Simulation summary

r2SCAN ΔSCF on r2SCAN+rVV10 geometries predicts that a surface Zn atom (bonded to 3 O, and to N of the adsorbate; 1.4 Å below the adsorbate-free surface's top heavy atom) beside intact adsorbed pyridine on hydroxylated w-ZnO(0001) with a bridging OH coverage of 5.6 nm⁻² (coverage = 0.92/nm2) (remark: the slab has an unscreened polarization field; the slab's own field lowers the top's lines by roughly 0.2 eV against the substrate's; a bond of the surface opens) has a XPS chemical shift of Zn 2p3/2 from the substrate component of 0.32 eV and a Zn 2p3/2 BE shift from the substrate line (initial-state part only) of 0.33 eV.